Computed values

formula & space group & system & theory & remark & minimum incident Xe ion energy to transfer the threshold displacement energy (any surviving defect) [eV] & minimum electron kinetic energy to reach the recoil threshold for any residual lattice damage [keV] \\
\hline
InP & F$\bar{4}$3m, cubic & lattice P atom given an initial recoil energy, PKA bonded to 4 In, 144-atom supercell, T = 0 K, recoil about 3° off [111] and 68° from the direction to a bonded neighbor, impact parameter 2.2 Å with the In atom 4.4 Å ahead & r²SCAN molecular dynamics & not checked against measurements; from the kinematics of one head-on collision with a free atom & 14.1 & 111 \\
ZnGaInO$_{4}$ & - & lattice O atom given an initial recoil energy, layered, ordered Ga/Zn sites, lattice constants b < a < c, 3 In + 1 Zn neighbours, 182 atoms, T = 0 K, PKA direction ≈3° from [100], 60° from the nearest bond direction, impact parameter 0.9 Å on the In atom 3.9 Å along the path & r²SCAN molecular dynamics & this method missed its lab check in oxides; may depend on the k-points and the cell's size; from the kinematics of one head-on collision with a free atom & 35.4 & 91.7 \\